Simulation summary

gaseous Si(O)MeCl⁺, doublet, cation of: chloro(methyl)oxosilicon by ωB97X-D3(BJ) => Hirshfeld spin population of the methyl group 0.02, Hirshfeld N<sub>α</sub> − N<sub>β</sub> for the Cl atom 0.03